Simulation summary

Calculations on the gas-phase dissociative ionization e⁻ + Zn(nPr) → Zn⁺ + nPr + 2 e⁻ with CCSD(T)//ωB97X-D3(BJ) (remark: not checked against measurements) yield a thermochemical threshold energy at 0 K of 9.96 eV.

Calculations on the reaction Si-O + CH3OH → Si-OCH3 + H-O of one molecule with one Si-O bond in SiO2 glass (single 1.64 Å bond picked for low TS energy, attacked Si 4-fold coordinated by O, leaving O 2-fold coordinated by Si, bond angle at that O 128°) with r2SCAN on r2SCAN+rVV10 geometries (remark: not checked against measurements; a learned potential made the glass) yield an energy of the molecule beside the bond before it reacts (relative to the free gas and the empty glass) of 0.02 eV.

With r2SCAN, we obtain for W in an interstitial position in GaN (spin-polarized, total moment 1 μB at charge state +1 and 0 μB at charge state 0) (remark: the same atoms are lower as another defect; this method missed its lab check) a transition level above valence band (+1/0) of 2.24 eV and a transition level below conduction band (+1/0) of 0.12 eV.

With PBEsol ΔSCF on r2SCAN+rVV10 geometries, we obtain for a C atom (bonded to H and 2 C; one of 3 alike) of intact adsorbed benzaldehyde on bare (111)-oriented copper surface (adsorbed at an areal density of 1.14/nm²) (remark: its lab check passed, but had no case like this) a core-level C 1s binding energy (from the Fermi level, calibrated to one measured line) of 284.38 eV.

With HISS, we obtain for the Y–vacancy complex (Y_Al–V_Al) in AlN (μ_tot(q = +1) = 2 μB, μ_tot(q = 0) = 3 μB, q = +1 in a metastable atomic configuration) (remark: the same atoms are lower as another defect; may be a broken-symmetry spin state; the spin is unsure) a mass-weighted displacement ΔQ between the charge states (+1/0) of 2.40 amu^½ Å and a largest displacement of an atom between the charge states (+1/0) of 0.19 Å.

Calculations on subsurface interstitial P under the Al-terminated θ-CuAl2(001) surface (1.4 P atoms/nm², most stable site 2.15 to 4.3 Å deep) with rev-vdW-DF2 (remark: a whole plane shifted sideways, so it may depend on the slab's size; metastable, as a structure with a displaced host atom lies lower) yield a height of P above the clean surface's top atoms of -2.48 Å, a distance from P to the nearest Al of 2.42 Å, a distance from P to the nearest Cu of 2.50 Å and a Bader charge of P of -1.83 e.

Calculations on Si in an interstitial position in cubic BAs (F-43m) (q = +2, defect density 1×10²⁰ cm⁻³, without phonon-carrier scattering) with HSE06 (partly with r2SCAN force constants) + T-matrix and Boltzmann transport (remark: the same calculation in r2SCAN missed its lab check on dopants that give free carriers; from a small supercell, whose images affect the defect strongly) yield a lattice thermal conductivity at 200 K of 216 W/(m K), a lattice thermal conductivity at 400 K of 113 W/(m K) and a lattice thermal conductivity at 600 K of 86.4 W/(m K).

Calculations on c-C5H6/CoAl(110) (Al/Co-terminated) with detailed balance with unit sticking on optB88-vdW//rev-vdW-DF2 (remark: the same calculation in rev-vdW-DF2 missed its lab check on binding energies) yield a log10 of the desorption rate constant in s⁻¹ (200 °C) of -0.5, a log10 of the desorption rate constant in s⁻¹ (300 °C) of 2.7 and a log10 of the desorption rate constant in s⁻¹ (400 °C) of 5.0.

Calculations on the reaction Si(SiH3)F2-SiH3 + HF (Si-Si cleavage, aqueous, Si cluster model) (with 3 extra explicit water molecules and 1 M etchant, via an associative route) with r2SCAN-D4/SMD//B3LYP-D4 (remark: this method missed its lab check; the change with temperature is unreliable) yield a log10 of the Eyring rate per bond in s⁻¹ (80 °C, 1 mol/L of etchant) of 1.8.

Calculations on a vacuum-separated Hf0.5Zr0.5O2 (001) slab containing 6 cation layers and constructed from the monoclinic structure (space group P21/c) (alternating Hf and Zr planes, 2×1 supercell, clean surfaces) with r2SCAN+rVV10 (remark: not checked against measurements) yield a spacing between cation layers 1 and 2 (counted from the face with the higher vacuum level) of 2.565 Å, a spacing between cation layers 2 and 3 (counted from the face with the higher vacuum level) of 2.640 Å, a spacing between cation layers 3 and 4 (counted from the face with the higher vacuum level) of 2.637 Å, a spacing between cation layers 4 and 5 (counted from the face with the higher vacuum level) of 2.640 Å and a spacing between cation layers 5 and 6 (counted from the face with the higher vacuum level) of 2.647 Å.

Calculations on Au in an interstitial position in orthorhombic TiSi2 (Fddd) with r2SCAN yield a Bader charge of Au of -2.37 e, a magnetic moment of Au of 0.0 μB, a relaxation volume of 29.4 Å³, a shortest Au-Si distance of 2.28 Å and a shortest Au-Ti distance of 2.66 Å.

Calculations on a Ge dangling bond with three Ge back-bonds in the near-interface region of Ge(001) covered by GeO2 (1.5 Å into the Ge from interface 2, total charge 0, reaction: Ge-H → bare Ge + H in a nearby bond) with HISS + transition-state theory with a kT/h prefactor (remark: one path at one site in one model; not checked against measurements) yield a log10 of the zero-point-corrected forward rate per second (at 125 °C) of -15.5, a log10 of the zero-point-corrected forward rate per second (at 400 °C) of -3.6, a log10 of the zero-point-corrected reverse rate per second (at 125 °C) of 4.0 and a log10 of the zero-point-corrected reverse rate per second (at 400 °C) of 7.9.

With a collision-limit estimate on CCSD(T)//PBE0-D3(BJ), we obtain for the gas-phase reaction GeCl3(OMe) → GeCl2(OMe) + Cl (remark: not checked against measurements) a log10 of an upper bound on the high-pressure rate constant in s⁻¹ (200 °C) of -24.6, a log10 of an upper bound on the high-pressure rate constant in s⁻¹ (300 °C) of -17.3 and a log10 of an upper bound on the high-pressure rate constant in s⁻¹ (400 °C) of -12.1.

With RPBE//rev-vdW-DF2, we obtain for SiFI2* → SiI2* + F* on Ni/Si-terminated NiSi(111) (remark: no saddle was found on the path) an energy of the proposed path's top above the adsorbed reactant of 0.41 eV.

With ωB97M-V/SMD//B3LYP-D4, we obtain for the aqueous Si-Si bond oxidation reaction SiH2(SiH3)-SiH3 + H2O2 (cluster model of silicon) (pathway other than the lowest located, oxidation via two or more elementary steps, 3 additional waters treated explicitly, 1 molar etchant) (remark: this method missed its lab check) a Gibbs energy barrier at 25 °C (largest rise from the reactants or any minimum reached first) of 140.4 kJ/mol.

Calculations on the aqueous cleavage of the Ge-O bond of Ge(OH)3-OSiH3 (a cluster model of SiGe's oxide) by NH2OH (by its O) (with 3 extra explicit water molecules and 1 M etchant, via an associative route) with ωB97M-V/SMD//B3LYP-D4 (remark: this method missed its lab check) yield a gas-phase electronic part of the Gibbs energy barrier at 25 °C of 25.8 kJ/mol, a continuum solvation part of the Gibbs energy barrier at 25 °C of -25.5 kJ/mol, a zero-point part of the Gibbs energy barrier at 25 °C of 2.1 kJ/mol, a thermal enthalpy part of the Gibbs energy barrier at 25 °C of -1.2 kJ/mol and an entropic (-TΔS) part of the Gibbs energy barrier at 25 °C of 59.0 kJ/mol.

Calculations on SiH2FI⁻(g) → SiH2F⁻(g) + I(g) with ωB97M-V//ωB97X-D3(BJ) (remark: not checked against measurements) yield a dissociation energy at 0 K of 2.14 eV.

With r2SCAN+rVV10, we obtain for an unsupported 5-cation-layer HfO2 (111) slab cleaved from the centrosymmetric orthorhombic Pbcn phase (indices based on a 4.9 × 5.7 × 5.2 Å unit cell, bare surfaces) (remark: not checked against measurements) a mean bond length in cation layer 1 (counted from the surface, mean of both faces) of 2.046 Å, a mean bond length in cation layer 2 (counted from the surface, mean of both faces) of 2.080 Å and a mean bond length in cation layer 3 (counted from the surface, mean of both faces) of 2.079 Å.

With rev-vdW-DF2, we obtain for CHNH2(ads) on β-Mo2N(001) (Mo/N-term.) (remark: this method missed its lab check) a formation energy (against CH4(g), NH3(g) and H2(g)) of 0.49 eV.

Calculations on lone Nb atom on a substrate-free pristine 1H-WSe2 single layer (initial adsorption site, periodic layer of 81 atoms per supercell) with HSE06+rVV10 on r2SCAN+rVV10 geometries yield a highest filled level relative to the vacuum (on the atom's side) of -4.24 eV and a lowest empty level relative to the vacuum (on the atom's side) of -3.23 eV.

Calculations on RhF4 on the (111) surface of rhodium with RPBE//rev-vdW-DF2 (remark: the same calculation in rev-vdW-DF2 missed its lab check) yield an adsorption energy (negative if bound) of -2.48 eV and a formation energy (against Rh(s), HF(g) and H2(g)) of 2.18 eV.

Calculations on an O atom (bonded to 3 In and 1 Ga at 1.94 to 2.36 Å) in amorphous mixed oxide of indium, gallium and zinc in the atomic proportions 3:2:1 (melt-quench model no. 2, without defects) with HSE06 on r2SCAN geometries (remark: such values missed their lab check; a learned potential made the glass) yield a quadrupole coupling C_Q of ¹⁷O of 3.47 MHz.

With rev-vdW-DF2//r2SCAN+rVV10, we obtain for the reaction O-H* + MoO2Cl2 → O-MoO2Cl* + HCl (first ligand exchange) on Ge(100)-(2×1), with one OH and one H on each dimer, and every OH on the same side of the row (1.28 nm² cell) (remark: not checked against measurements) an adsorption energy before reaction (negative if bound) of -1.04 eV, a reaction energy (from the separated reactants to the separated products) of -0.34 eV, a reaction energy (from the separated reactants to the adsorbed products, before desorption) of -0.55 eV and a desorption energy of the gaseous product of 0.21 eV.

With RPBE + Boltzmann transport with electron-phonon scattering, we obtain for TiS (P-6m2) (remark: the same calculation in r2SCAN missed its lab check) a phonon-limited resistivity at 295 K (along a) of 39.6 μΩ cm, a phonon-limited resistivity at 295 K (along c) of 23.6 μΩ cm, a phonon-limited resistivity at 295 K (from the conductivity's mean over directions) of 32.3 μΩ cm and an electron mean free path at 295 K, as ρλ over the phonon-limited resistivity of 26.4 nm.